Computed values

the gas-phase ligand exchange TiHCl3 + SiH4 → TiH2Cl2 + SiH3Cl
functional: transition-state theory with Eckart tunneling on ωB97M-V//ωB97X-D3(BJ)
remark: not checked against measurements
log10 of the per-collision reaction probability at 100 °C in the high-pressure limit: -18.3
log10 of the per-collision reaction probability at 200 °C in the high-pressure limit: -15.4
log10 of the per-collision reaction probability at 300 °C in the high-pressure limit: -13.4
log10 of the per-collision reaction probability at 400 °C in the high-pressure limit: -12.1

the gas-phase ligand exchange ReF6 + SiH(CH3)3 → ReHF5 + SiF(CH3)3
functional: transition-state theory with Eckart tunneling on ωB97M-V//ωB97X-D3(BJ)
remark: not checked against measurements; part of the path wasn't followed, so the barrier may be higher; strong spin-orbit coupling is left out
log10 of the per-collision reaction probability at 100 °C in the high-pressure limit: -10.4
log10 of the per-collision reaction probability at 200 °C in the high-pressure limit: -9.4
log10 of the per-collision reaction probability at 300 °C in the high-pressure limit: -8.7
log10 of the per-collision reaction probability at 400 °C in the high-pressure limit: -8.2

protolysis reaction Ga(CH3)3(g) + (CH3)2NNH2(g) → Ga(CH3N(CH3)NH)(CH3)2(g) + CH4(g)
functional: transition-state theory with Eckart tunneling on ωB97M-V//ωB97X-D3(BJ)
remark: this method missed its lab check on rates
log10 of the per-collision reaction probability at 100 °C in the high-pressure limit: -13.6
log10 of the per-collision reaction probability at 200 °C in the high-pressure limit: -12.1
log10 of the per-collision reaction probability at 300 °C in the high-pressure limit: -11.0
log10 of the per-collision reaction probability at 400 °C in the high-pressure limit: -10.2

gas-phase protolysis Ti(N(CH3)2)3Cp + HCOOH → Ti(N(CH3)2)3(HCOO) + CpH
functional: transition-state theory with Eckart tunneling on ωB97M-V//ωB97X-D3(BJ)
remark: this method missed its lab check on rates; part of the path wasn't followed, so the barrier may be higher
log10 of the per-collision reaction probability at 100 °C in the high-pressure limit: -16.3
log10 of the per-collision reaction probability at 200 °C in the high-pressure limit: -14.2
log10 of the per-collision reaction probability at 300 °C in the high-pressure limit: -12.8
log10 of the per-collision reaction probability at 400 °C in the high-pressure limit: -11.7

gas-phase reaction SiHI2OCH3 + CH3OH → SiI2(OCH3)2 + H2
functional: transition-state theory with Eckart tunneling on ωB97M-V//ωB97X-D3(BJ)
remark: this method missed its lab check on rates
log10 of the per-collision reaction probability at 100 °C in the high-pressure limit: -20.3
log10 of the per-collision reaction probability at 200 °C in the high-pressure limit: -17.4
log10 of the per-collision reaction probability at 300 °C in the high-pressure limit: -15.4
log10 of the per-collision reaction probability at 400 °C in the high-pressure limit: -13.9

the gas-phase abstraction CoH(PF3)4 + Cl → Co(PF3)4 + HCl
functional: transition-state theory with Eckart tunneling on ωB97M-V//ωB97X-D3(BJ) (ωB97X-V for some structures)
remark: not checked against measurements; in ωB97M-V at 300 °C it's limited by collisions, so only an upper bound; overstated, as the saddle lies below the reactants
log10 of the per-collision reaction probability at 100 °C in the high-pressure limit: 0.0
log10 of the per-collision reaction probability at 200 °C in the high-pressure limit: 0.0
log10 of the per-collision reaction probability at 300 °C in the high-pressure limit: 0.0
log10 of the per-collision reaction probability at 400 °C in the high-pressure limit: 0.0

gas-phase reaction SiH(CH3)2(OH) + H2O → SiH(CH3)(OH)2 + CH4
functional: transition-state theory with Eckart tunneling on ωB97M-V//ωB97X-D3(BJ)
remark: this method missed its lab check on rates
log10 of the per-collision reaction probability at 100 °C in the high-pressure limit: -27.9
log10 of the per-collision reaction probability at 200 °C in the high-pressure limit: -23.3
log10 of the per-collision reaction probability at 300 °C in the high-pressure limit: -20.2
log10 of the per-collision reaction probability at 400 °C in the high-pressure limit: -18.0

vapor-phase oxidative addition (OA) step RhCl3 + CH4 → RhH(CH3)Cl3
functional: transition-state theory with Eckart tunneling on ωB97M-V//ωB97X-D3(BJ)
remark: this method missed its lab check on rates; a ground state's spin is unsure; a lower saddle may exist; needs a change of spin, so may be far slower; may be far slower at low pressure; a path in another spin may be far faster
triplet-channel log_10(reaction probability per collision) at 100 °C and p → ∞: -21.2
triplet-channel log_10(reaction probability per collision) at 200 °C and p → ∞: -17.4
triplet-channel log_10(reaction probability per collision) at 300 °C and p → ∞: -14.8
triplet-channel log_10(reaction probability per collision) at 400 °C and p → ∞: -13.0

gas-phase silylation Ru(C2H5)Cp(CO)2 + SiH2Cl2 → Ru(SiHCl2)Cp(CO)2 + C2H6
functional: transition-state theory with Eckart tunneling on ωB97M-V//ωB97X-D3(BJ)
remark: not checked against measurements; part of the path wasn't followed, so the barrier may be higher; a lower saddle may exist
log10 of the per-collision reaction probability at 100 °C in the high-pressure limit: -28.4
log10 of the per-collision reaction probability at 200 °C in the high-pressure limit: -23.7
log10 of the per-collision reaction probability at 300 °C in the high-pressure limit: -20.6
log10 of the per-collision reaction probability at 400 °C in the high-pressure limit: -18.5

gas-phase reaction Si(CH3)2(N(CH3)2)2 + SiCl(OSiH3)3 → SiCl(CH3)2(N(CH3)2) + Si(OSiH3)3(N(CH3)2), second reactant: a molecular model of a chloride; surface modeled: silica
functional: transition-state theory with Eckart tunneling on ωB97M-V//ωB97X-D3(BJ)
remark: not checked against measurements; part of the path wasn't followed, so the barrier may be higher
log10 of the per-collision reaction probability at 100 °C in the high-pressure limit: -20.9
log10 of the per-collision reaction probability at 200 °C in the high-pressure limit: -18.3
log10 of the per-collision reaction probability at 300 °C in the high-pressure limit: -16.5
log10 of the per-collision reaction probability at 400 °C in the high-pressure limit: -15.2

gas-phase formation of Si(CH3)4 and Al(CH3)2F from SiF(CH3)3 and Al(CH3)3 via ligand exchange
functional: transition-state theory with Eckart tunneling on ωB97M-V//ωB97X-D3(BJ)
remark: not checked against measurements
log10 of the per-collision reaction probability at 100 °C in the high-pressure limit: -15.3
log10 of the per-collision reaction probability at 200 °C in the high-pressure limit: -13.3
log10 of the per-collision reaction probability at 300 °C in the high-pressure limit: -12.0
log10 of the per-collision reaction probability at 400 °C in the high-pressure limit: -11.0

gas-phase reaction Pt(NH2)F5 + NH3 → Pt(NH2)2F4 + HF
functional: transition-state theory with Eckart tunneling on ωB97M-V//ωB97X-D3(BJ)
remark: this method missed its lab check on rates; needs a change of spin, so may be far slower; overstated, as the saddle lies below the reactants; a path in another spin may be far faster; strong spin-orbit coupling is left out
triplet-channel log_10(reaction probability per collision) at 100 °C and p → ∞: -2.0
triplet-channel log_10(reaction probability per collision) at 200 °C and p → ∞: -2.2
triplet-channel log_10(reaction probability per collision) at 300 °C and p → ∞: -2.3
triplet-channel log_10(reaction probability per collision) at 400 °C and p → ∞: -2.4